DFT results

With LDA against the same mixture relaxed again, we obtain for SrCu9Zn4 (space group I4/mcm) (compare: mixture) a ΔE$_{LDA}$ vs. competing-phase mixture of -1 meV/atom.
With hybrid DFT (HSE06), we obtain for tetragonal BiTeF (space group P4/nmm) a theoretical band gap of 0.79 eV.
Calculations on Mg2AuAlO4 (space group P2/m) with an independent-particle absorption spectrum (r²SCAN, shifted to HSE06's gap) yield a theoretical absorption onset relative to the band gap of 0.76 eV, a birefringence at a wavelength of 589 nm of 0.463 and a n(589 nm) of 2.36.
Calculations on orthorhombic CaMgMn$_2$O$_4$ (space group Pmn2$_1$) with HSEsol yield a mean atomic volume of 13.4 Å^3/atom.
Calculations on trigonal Ni$_4$Ta$_2$O$_9$ (space group P-3c1) with r²SCAN+U yield a thermal-conductivity-weighted median phonon mean free path Λ$_{50}$ at room temperature (Boltzmann transport, r2SCAN with Hubbard U) of 83.5 nm and a four-phonon scattering fraction for heat-carrying modes at room temperature from the Boltzmann transport equation with r2SCAN+U of 4.7 %.
With DFT (r2SCAN), we obtain for monoclinic GeSiO$_4$ (space group P2/c) a shear modulus G of 186 GPa and a Young's modulus of 460 GPa.
Calculations on PbNd3Sn3TaO14 (space group P3121) with DFT (r2SCAN) yield a mean atomic volume of 13.7 Å^3/atom.
Calculations on Sc6HfTa2C6N3 (space group P-31m) with DFT (r2SCAN) yield a mass density of 7.22 g/cc, an energy relative to the most stable decomposition products of 31 meV/atom, an energy of cohesion of 7.16 eV atom⁻¹ and a DOS(E$_F$) of 0.16 per eV per atom.
With DFT (r2SCAN), we obtain for the (101) surface of AgScS2 (space group I41/amd) an ionization energy of 4.93 eV.
Calculations on tetragonal Ta$_2$W$_3$Ge$_2$Si$_8$ (space group I4/mmm) with r²SCAN+rVV10 yield a bulk modulus of 212 GPa.
Calculations on tetragonal PbNi$_2$V$_2$O$_8$ (space group I4$_1$cd) with r²SCAN+U yield a bulk modulus of 95 GPa.
Calculations on rhombohedral alite (Ca$_3$SiO$_5$) with DFT (r2SCAN) yield a mass density of 3.09 g/cc, an energy relative to the most stable decomposition products of 52 meV/atom and an energy of cohesion of 6.04 eV atom⁻¹. When it is measured, the density is 3.22 g/cm³ (rhombohedral).
With DFT (r2SCAN), we obtain for a (10-13) slab of hexagonal YTaB$_4$ (space group P6/mmm) an electron work function of 3.15 eV.
With hybrid DFT (HSE06), we obtain for monoclinic Zn$_3$Be$_2$S$_5$ (space group C2) a theoretical min. direct gap of 4.35 eV, a mass density of 3.56 g/cc and an energy relative to the most stable decomposition products of 20 meV/atom.
With r²SCAN+U, we obtain for Na4NiO6Ru (space group C2) a magnetic moment of 0.00 μB per atom.
Calculations on orthorhombic Hf$_3$ZrO$_8$ (space group Pnnn) with DFT (r2SCAN) yield a low-frequency dielectric constant of 93.8.